Calculated properties

an O vacancy holding two H in amorphous In-Ga-Zn oxide (In:Ga:Zn = 5:1:3), 6 sampled sites that can trap electrons, Fermi level at the conduction band minimum
functional: HISS
remark: a learned potential made the glass; not checked against measurements
percentage of sites favoring the +2 charge state energetically: 100 %

monoclinic (P21/c) ZrO2 with Al on 6.25% of the cation sites, Ga on 6.25% of the cation sites and compensating vacancies on 3.12% of the O sites, stress-free, one quasi-random Zr28Al2Ga2O62 cell
functional: HSE06
remark: not checked against measurements
computed energy gap (counting any defect levels): 5.3 eV

the reaction SiCl3F* → SiCl3* + F* on Si-terminated MnP-type RhSi(011) (axes b < a < c)
functional: rev-vdW-DF2
remark: this method missed its lab check; further bonds break past the saddle
transition-state energy relative to the adsorbed reactant: 0.86 eV
E_TS relative to the gas-phase reactant: 0.44 eV

interstitial H in amorphous In-Zn-O with an In/Zn atomic ratio of 1/3, q = 0, H–Zn = 1.74 and 1.76 Å, nearest O at 2.41 Å from H
functional: r2SCAN
remark: a learned potential made the glass
net Bader charge of H: -0.22 e

amorphous SiO2, one HCl molecule, at one cell's bottleneck, in a ring of 7 Si and 7 O atoms, centred 2.22 Å from the nearest atom of the undisturbed glass, closest contact H to O 2.04 Å
functional: r²SCAN+rVV10
remark: a learned potential made the glass
hopping distance for the barrier crossing: 4.2 Å
greatest start-to-end displacement of an atom of the glass matrix in the activated hop: 0.2 Å
E_TS − E(shallower site) for that single hop at coarser settings: 1.15 eV
activation energy for that single hop out of the deeper well (coarser computational settings): 1.72 eV

gas-phase DEA process e⁻ + V(OH) → V + OH⁻
functional: PBE0-D3(BJ)//ωB97X-D3(BJ)
remark: not checked against measurements; a ground state's spin is unsure
thermodynamic energy threshold E_thr at 0 K: 3.14 eV

single P dopant replacing a host atom 0.7 Å under the Ru(10-10) surface, P displaced from the lattice site after relaxation
functional: r²SCAN+rVV10 on rescaled rev-vdW-DF2 geometries
remark: the same calculation in rev-vdW-DF2 missed its lab check on pure metals
E_form(P_Ru) with respect to PH3(g) − 3/2 H2(g) and solid Ru: -1.55 eV
energy of the impurity at this site relative to the same kind of site 4.6 Å deep (negative means more stable here): -2.02 eV

180° wall between polar domains on the (10-10) plane of wurtzite Zn0.917Ca0.083O, IDB* boundary (zigzag), random-alloy model with 216 sites, one configuration only
functional: LDA on r²SCAN+rVV10 geometries
remark: not checked against measurements
E_DW: 150 mJ/m²
mean DW migration barrier, planar wall, per step: 244 mJ/m²